PBEsol gives an ordered Ge0.5Si0.5O2(110) slab in I4_1md, No. 109 (slab thickness = 4.3 Å) a calculated E_g of 3.17 eV.